Computed values

A Ga atom (bonded to 5 O at 1.83 to 2.28 Å) in a-InGaO (In:Ga = 1:2) (non-defective cell, melt-quench realization 6) was studied in r²SCAN with semicore states (remark: such values missed their lab check; a learned potential made the glass), where its ⁷¹Ga C_Q equals 16.7 MHz.
A Ga atom (bonded to 4 O; 3.30 Å from the defect) at interstitial H (charge +1; as a hydroxyl; nearest metals Ga at 2.4 Å, Ga at 2.4 Å, Ga at 2.8 Å, Zn at 2.9 Å and Ga at 3.0 Å) in In-Ga-Zn oxide (amorphous, 1:4:1 metal atomic ratio) was studied in HSE06 on r²SCAN geometries (remark: such values missed their lab check; a learned potential made the glass), where its ⁷¹Ga C_Q equals -18.2 MHz.
Within r2SCAN meta-GGA, a Ga atom (bonded to 4 O; 3.36 Å from the defect) at an O vacancy holding two H (charge +2; as one H on metal and a hydroxyl; the missing O was bonded to 2 Ga and 1 Zn; nearest metals Ga at 1.5 Å, Zn at 2.4 Å, Ga at 2.5 Å, Zn at 3.1 Å and Zn at 3.3 Å) in a-GaZnO (Ga:Zn = 1:1) (remark: such values missed their lab check; a learned potential made the glass) is found to have a ⁷¹Ga C_Q of 15.4 MHz and an electric field gradient asymmetry parameter of 0.51.
Within HSE06 on r²SCAN geometries, a Ga atom (bonded to 4 O; 3.06 Å from the defect) at interstitial H (charge -1; as a hydroxyl; nearest metals Zn at 2.3 Å, Ga at 2.4 Å, Zn at 2.9 Å, Ga at 2.9 Å and Ga at 3.1 Å) in a-GaZnO (Ga:Zn = 2:1) (remark: such values missed their lab check; a learned potential made the glass; metals trap two of the electrons; includes a lasting rearrangement of the glass) is found to have a ⁷¹Ga C_Q of 20.2 MHz.
A Ga atom (bonded to 4 O at 1.81 to 1.91 Å) in a-InGaO (In:Ga = 1:5) (non-defective cell, melt-quench realization 8) was studied in r²SCAN with semicore states (remark: such values missed their lab check; a learned potential made the glass), where its ⁷¹Ga C_Q equals -16.3 MHz.
A Ga atom (bonded to 5 O at 1.82 to 2.19 Å) in a-InGaO (In:Ga = 2:1) (non-defective cell, melt-quench realization 3) was studied in r²SCAN with semicore states (remark: such values missed their lab check; a learned potential made the glass), where its ⁷¹Ga C_Q equals -28.9 MHz.
Within r2SCAN meta-GGA, a Ga atom (bonded to 4 O; 3.01 Å from the defect) at an O vacancy (charge 0; the missing O was bonded to 2 Ga and 1 Zn; nearest metals Ga at 1.6 Å, Ga at 1.7 Å, Zn at 2.6 Å, Ga at 3.0 Å and Ga at 3.3 Å) in a-GaZnO (Ga:Zn = 5:1) (remark: such values missed their lab check; a learned potential made the glass) is found to have a ⁷¹Ga C_Q of 13.1 MHz and an electric field gradient asymmetry parameter of 0.43.
A Ga atom (bonded to 4 O at 1.82 to 1.89 Å) (the lower in coupling of 2 such) in a-InGaO (In:Ga = 3:1) (non-defective cell, melt-quench realization 6) was studied in LAK on r²SCAN geometries (remark: such values missed their lab check; a learned potential made the glass), where its ⁷¹Ga C_Q equals 13.4 MHz.
Within LAK on r²SCAN geometries, a Ga atom (bonded to 5 O; 2.81 Å from the defect) at interstitial H (charge -1; as a hydroxyl; nearest metals Ga at 2.4 Å, Ga at 2.5 Å, Ga at 2.7 Å, Ga at 2.7 Å and Ga at 2.8 Å) in amorphous Ga2O3 (remark: such values missed their lab check; a learned potential made the glass; metals trap two of the electrons) is found to have a ⁷¹Ga C_Q of 20.1 MHz.
Within LAK on r²SCAN geometries, a Ga atom (bonded to 4 O at 1.81 to 1.89 Å) in amorphous In-Ga-Zn oxide (In:Ga:Zn = 3:2:1) (defect-free, quenched sample 8) (remark: such values missed their lab check; a learned potential made the glass) is found to have a ⁷¹Ga C_Q of 14.3 MHz.
A Ga atom (bonded to 4 O at 1.81 to 1.91 Å) in In-Ga-Zn oxide (amorphous, 2:3:1 metal atomic ratio) (non-defective cell, melt-quench realization 4) was studied in LAK on r²SCAN geometries (remark: such values missed their lab check; a learned potential made the glass; the sign means little, as η is near 1), where its ⁷¹Ga C_Q equals 15.5 MHz.
A Ga atom (bonded to 5 O; to 4 O without the defect; 3.76 Å from the defect) at interstitial H (charge -1; as a hydroxyl; nearest metals In at 2.3 Å, Zn at 2.3 Å, Zn at 2.6 Å, In at 2.7 Å and In at 2.8 Å) in amorphous In-Ga-Zn oxide (In:Ga:Zn = 3:1:1) was studied in HSE06 on r²SCAN geometries (remark: such values missed their lab check; a learned potential made the glass; it may ionize in a larger cell; metals trap two of the electrons, and in HSE06 such forms are almost never as stable as charge +1), where its ⁷¹Ga C_Q equals -24.0 MHz.
Within r2SCAN meta-GGA, a Ga atom (bonded to 5 O and 1 H; to 5 O without the defect; 1.90 Å from the defect) at an O vacancy with one H 2.2 Å away (charge -1; as H on metal; the missing O was bonded to 1 In, 1 Ga and 1 Zn; the metals nearest to the vacant site are In at 1.6 Å, Ga at 1.7 Å, Zn at 2.5 Å, Zn at 2.7 Å and Ga at 3.7 Å) in amorphous InGaZnO4 (remark: such values missed their lab check; a learned potential made the glass; metals trap two of the electrons, and in HSE06 such forms are almost never as stable as charge +1) is found to have a ⁷¹Ga C_Q of -11.9 MHz and an electric field gradient asymmetry parameter of 0.25.
Within r2SCAN meta-GGA, a Ga atom (bonded to 4 O; 2.90 Å from the defect) at an O vacancy holding two H (charge +2; as one H on metal and a hydroxyl; the missing O was bonded to 1 Ga and 3 Zn; nearest metals Ga at 1.6 Å, Zn at 2.1 Å, Zn at 2.1 Å, Zn at 2.6 Å and In at 3.4 Å) in amorphous In-Ga-Zn oxide (In:Ga:Zn = 1:3:6) (remark: such values missed their lab check; a learned potential made the glass) is found to have a ⁷¹Ga C_Q of -11.9 MHz and an electric field gradient asymmetry parameter of 0.58.
A Ga atom (bonded to 4 O; 3.52 Å from the defect) at an O vacancy holding one H (charge +1; as H on metal; the missing O was bonded to 3 In; nearest metals In at 2.1 Å, In at 2.3 Å, In at 2.5 Å, Zn at 3.4 Å and In at 3.5 Å) in In-Ga-Zn oxide (amorphous, 5:1:6 metal atomic ratio) was studied in r2SCAN meta-GGA (remark: such values missed their lab check; a learned potential made the glass), where its ⁷¹Ga C_Q equals 27.1 MHz and its electric field gradient asymmetry parameter equals 0.36.
A Ga atom (bonded to 3 O; to 4 O without the defect; 2.36 Å from the defect) at an O vacancy holding one H (charge +1; as H on metal; the missing O was bonded to 1 In and 2 Ga; nearest metals Ga at 1.9 Å, In at 2.1 Å, Ga at 2.4 Å, Zn at 2.8 Å and In at 3.6 Å) in In-Ga-Zn oxide (amorphous, 1:2:1 metal atomic ratio) was studied in HSE06 on r²SCAN geometries (remark: such values missed their lab check; a learned potential made the glass), where its ⁷¹Ga C_Q equals 66.4 MHz.